compound	space group	system	theory	result
monoclinic AuCdTi2	P2_1/m	superlattice with a 4 + 4 repeat	GGA-PBEsol	E_form -0.24 eV per atom
Gd2Ir3Rh3C2	R-3m	1 + 1 superlattice	PET-OMat-S (machine-learned potential)	average volume per atom 14.8 Å3/atom